Within LAK on r2SCAN geometries, a Ga atom (bonded to 4 O; 2.95 Å from the defect) at an O vacancy holding one H (charge -1; as H on metal; the missing O was bonded to 3 Ga; nearest metals Ga at 1.7 Å, Ga at 1.8 Å, Ga at 2.5 Å, Ga at 3.0 Å and Ga at 3.7 Å) in am-Ga₂O₃ (remark: such values missed their lab check; a learned potential made the glass; metals trap two of the electrons, and in HSE06 such forms are almost never as stable as charge +1) is found to have a quadrupole interaction constant C_Q of the ⁷¹Ga nucleus of 33.2 MHz. Within transition-state theory on rev-vdW-DF2//r2SCAN+rVV10, the reaction O-H* + RuCp2 → O-Ru(C5H5)* + CpH (RuCp2 = bis(cyclopentadienyl)ruthenium) at a full inhibitor layer of bis(dimethylamino)dimethylsilane (bound by SiMe2(NMe2)2 + H* → SiC4H12N* + C2H7N; 2.1 per nm²) on amorphous SiO₂ film surface with an areal OH density of 4.1/nm² (1.45 nm² cell, gas at 10 Pa) (remark: not checked against measurements; one patch of a glass that a learned potential made; the separated products may be too high; the slab has a lower form; with estimated vibrations) is found to have an Arrhenius activation energy for desorption of the gaseous product at 250 °C of 0.99 eV and a lg(k_des/s⁻¹) for gaseous product desorption, T = 250 °C of 8.4. Within DFT-r2SCAN, Ni on Zr's site in monoclinic ZrO2 (P21/c) is found to have a number of unpaired electrons in the +2 charge state of 0.0, a number of unpaired electrons in the 0 charge state of 0.0, a number of unpaired electrons in the -1 charge state of 1, a number of unpaired electrons in the -2 charge state of 2, a number of unpaired electrons in the -3 charge state of 1 and a Ni local moment for q = -1 (PAW sphere) of 0.94 Bohr magnetons. Within scalar-relativistic r2SCAN, the Si–Sc pair (neutral atoms, isolated) (lowest electronic state found, spin-unrestricted) (remark: spin-contaminated, so the true ground state's may differ) is found to have a 2M_S at R = 2.2 Å of 1. the reaction 2 RuH2(PF3)4(g) + Si3H8(g) → Ru2Si3(s) + 8 PF3(g) + 6 H2(g) was studied in RPBE//rev-vdW-DF2 (remark: this method missed its lab check, putting depositions too far uphill), where its ΔE_elec of reaction equals 0.14 eV, its Gibbs reaction energy at 200 °C, all gases at 1 bar each equals -7.62 eV, its Gibbs reaction energy at 300 °C, all gases at 1 bar each equals -9.08 eV and its Gibbs reaction energy at 400 °C, all gases at 1 bar each equals -10.52 eV. O-site N complexed with added H near the boundary between amorphous Al₂O₃ and the (001) face of bixbyite In₂O₃ (2.5 Å into the bixbyite In2O3 from interface 1) was studied in DFT-HSE06 (remark: one site in one model; the passivant doesn't stay bonded at the defect; its depth differs with its charge; not checked against measurements), where its binding energy of H relative to a free H atom (positive if bound), charge state +1 before and after binding equals 4.20 eV and its binding energy relative to an isolated H atom with the Fermi level at midgap of bixbyite In₂O₃ (positive = bound) equals 3.47 eV. The reaction [C2H3O2]* + Mo(CO)6 → [C2H3O2]Mo(CO)5* + CO at a full inhibitor layer of acetic acid (bound by AcOH + NH2* → C2H3O2* + NH3; 4.3 per nm²) on amorphous Si₃N₄ with 4.3 NH₂ and 4.3 NH per 100 Å² of surface (1.16 nm² cell, gas at 10 Pa) was studied in transition-state theory on optB88-vdW//r2SCAN+rVV10 (remark: not checked against measurements; its edge-sharing tetrahedra may be unusually reactive; one patch of a glass that a learned potential made; the slab has a lower form; with estimated vibrations), where its log10(r_net / s⁻¹) per site at 150 °C, competing reactions neglected equals -7.7, its log10(r_net / s⁻¹) per site at 250 °C, competing reactions neglected equals -6.3 and its log10(r_net / s⁻¹) per site at 350 °C, competing reactions neglected equals -5.3. Within DFT-r2SCAN, a Zn atom (bonded to 4 O; 3.40 Å from the defect) at an O vacancy holding two H (charge 0; as two H on metals; the missing O was bonded to 2 In and 1 Zn; nearest metals In at 2.1 Å, In at 2.5 Å, Zn at 2.5 Å, Zn at 2.6 Å and Zn at 3.7 Å) in low-density amorphous InGaZnO₄ (4.75 g/cm³) (remark: such values missed their lab check; a learned potential made the glass) is found to have a C_Q(⁶⁷Zn) of 14.5 MHz and an EFG tensor asymmetry of 0.78. Within r2SCAN+rVV10//rev-vdW-DF2, the dissociation of adsorbed Ta(CH₃O)(NH₃) to adsorbed Ta(CH₃O) and NH₃ on N-terminated ε-TaN(10-11) (remark: this method puts whole depositions too far uphill) is found to have a Δ_rE for separately adsorbed species of -0.45 eV. the Nb–Hf pair (neutral atoms, isolated) (lowest electronic state found, head-on collision, by centre-of-mass energy) was studied in scalar-relativistic r2SCAN (remark: not checked against measurements; lacks spin-orbit coupling, which matters here), where its minimum approach distance at an energy of 1 eV equals 1.764 Å, its minimum approach distance at an energy of 3 eV equals 1.701 Å, its minimum approach distance at an energy of 10 eV equals 1.570 Å, its minimum approach distance at an energy of 30 eV equals 1.389 Å and its minimum approach distance at an energy of 100 eV equals 1.152 Å. Within DFT-HSE06, interstitial Cl in diamond cubic Si (Fd-3m) (charge +1) (remark: from a small supercell, whose images affect the defect strongly) is found to have a Cl–Si interatomic distance (2 closest Si neighbours) of 2.13 Å and a Cl–Si distance (3rd to 4th nearest Si atoms) of 2.80 Å. Within r2SCAN ΔSCF on HSE06 geometries, an Al atom (bonded to 4 O at 1.75 to 1.79 Å; 3.4 Å into the amorphous Al2O3 from the interface) in a stack of (100)-oriented orthorhombic Hf₀.₅Zr₀.₅O₂ on amorphous Al₂O₃ (remark: atoms' shifts narrowly missed their lab check; one small model of the interface; the alloy is an ordered stand-in; the frozen core made Al's shifts 12% off in test molecules) is found to have an Al 2p BE shift (reference: mean peak position inside the amorphous Al₂O₃ film) of 0.28 eV. the gas-phase reaction [V(SMe)4]2 → 2 V(SMe)4 was studied in PBE0-D3(BJ) (remark: not checked against measurements; a ground state's spin is unsure), where its 298 K dissociation enthalpy equals 126.2 kJ/mol and its reaction entropy ΔS_r (298 K, 1 bar) equals 233 J/(mol K). Within r2SCAN-D4//ωB97X-D3(BJ), dissociative electron attachment to gas-phase SiH₃(NC₄H₈) producing SiH₃⁻ and NC₄H₈ (ligand: pyrrolidino) (remark: not checked against measurements) is found to have a thermochemical threshold at 0 K of 2.12 eV. Within RPBE, a substitutional Fe impurity at the Ti site (Fe_Ti) in TiSi₂ (Fddd) (with a the shortest axis and c the longest) (remark: it's magnetic in only some functionals) is found to have a Fe defect site moment along the supercell's total magnetic moment of 0.00 Bohr magnetons. SiMe3Cl adsorbed on bare wurtzite ZnO(10-10) (coverage 0.75 per nm², intact) was studied in r2SCAN+rVV10 (remark: at best metastable, as a reacted form is lower in r2SCAN+rVV10), where its d_min(Cl_ads-Zn_surf) equals 2.49 Å, its maximum adsorption-induced Si–Cl bond length change equals 0.051 Å and its maximum adsorption-induced Si–C bond length change equals -0.013 Å.